Computed values

With PBEsol+DMFT, we obtain for CoNi2InSb (space group P-6m2) a maximum long-time d-shell magnetic moment in the paramagnetic phase of 0.222 μB, a maximum instantaneous local moment of a d shell of 1.347 μB and a quasiparticle mass enhancement factor m*/mb of 1.481.
Calculations on an atomically thin sheet of rhombohedral chromium(III) chloride (2 layers) with PBEsol+DMFT yield a maximum long-time d-shell magnetic moment in the paramagnetic phase of 3.046 μB and a maximum instantaneous local moment of a d shell of 3.211 μB.
With PBEsol+DMFT, we obtain for Ti2PdSi2 (space group P4/mbm) a maximum long-time d-shell magnetic moment in the paramagnetic phase of 0.123 μB, a maximum instantaneous local moment of a d shell of 1.647 μB and a quasiparticle mass enhancement factor m*/mb of 1.185.
With PBEsol+DMFT, we obtain for Pt2Pd6AsP (space group Cm) a maximum long-time d-shell magnetic moment in the paramagnetic phase of 0.029 μB, a maximum instantaneous local moment of a d shell of 0.733 μB and a quasiparticle mass enhancement factor m*/mb of 1.036.
Calculations on the (110) surface of MgZr2Mo (space group P4/mmm) (4.8 Å film) with PBEsol+DMFT yield a maximum long-time d-shell magnetic moment in the paramagnetic phase of 0.200 μB, a maximum instantaneous local moment of a d shell of 1.783 μB and a quasiparticle mass enhancement factor m*/mb of 1.072.
With PBEsol+DMFT, we obtain for the (0001) surface of VAu3 (space group P63/mmc) (4.6 Å film) (remark: not the ground state) a maximum long-time d-shell magnetic moment in the paramagnetic phase of 3.334 μB and a maximum instantaneous local moment of a d shell of 3.472 μB.
With PBEsol+DMFT, we obtain for a neutral V_Ga center in Mn2FeGa (space group Fm-3m) (32-atom cell) a maximum long-time d-shell magnetic moment in the paramagnetic phase of 2.622 μB and a maximum instantaneous local moment of a d shell of 3.082 μB.
With PBEsol+DMFT, we obtain for BaNiSb (space group P213) a maximum long-time d-shell magnetic moment in the paramagnetic phase of 0.110 μB, a maximum instantaneous local moment of a d shell of 0.930 μB and a quasiparticle mass enhancement factor m*/mb of 1.312.
Calculations on TiAlO3 (space group Pnma) with PBEsol+DMFT yield a maximum long-time d-shell magnetic moment in the paramagnetic phase of 0.971 μB and a maximum instantaneous local moment of a d shell of 1.320 μB.
Calculations on TaCrGe (space group P-62m) with PBEsol+DMFT yield a maximum long-time d-shell magnetic moment in the paramagnetic phase of 0.301 μB, a maximum instantaneous local moment of a d shell of 1.943 μB and a quasiparticle mass enhancement factor m*/mb of 1.287.
Calculations on the (110) surface of Hf5MnFe4 (space group P4/mmm) (4.4 Å film) with PBEsol+DMFT yield a maximum long-time d-shell magnetic moment in the paramagnetic phase of 2.296 μB and a maximum instantaneous local moment of a d shell of 2.851 μB.
With PBEsol+DMFT, we obtain for an In_Tl center (site 2 of 2) in NaTl3Cu4Te2O12 (space group C2/m) (1 in 6) (remark: not the ground state) a maximum long-time d-shell magnetic moment in the paramagnetic phase of 0.901 μB and a maximum instantaneous local moment of a d shell of 0.962 μB.
With PBEsol+DMFT, we obtain for IrAg2NiAl4 (space group Fmm2) a maximum long-time d-shell magnetic moment in the paramagnetic phase of 0.043 μB, a maximum instantaneous local moment of a d shell of 0.933 μB and a quasiparticle mass enhancement factor m*/mb of 1.055.
With PBEsol+DMFT, we obtain for FeCo3Ni8 (space group P-31m) a maximum long-time d-shell magnetic moment in the paramagnetic phase of 2.520 μB and a maximum instantaneous local moment of a d shell of 2.753 μB.
With PBEsol+DMFT, we obtain for the (110) surface of RuIr4Co3 (space group P4/mmm) (3.7 Å film) a maximum long-time d-shell magnetic moment in the paramagnetic phase of 1.194 μB, a maximum instantaneous local moment of a d shell of 1.783 μB and a quasiparticle mass enhancement factor m*/mb of 2.239.
Calculations on Co5BSi2 (space group I4/mcm) with PBEsol+DMFT yield a maximum long-time d-shell magnetic moment in the paramagnetic phase of 0.599 μB, a maximum instantaneous local moment of a d shell of 1.456 μB and a quasiparticle mass enhancement factor m*/mb of 1.747.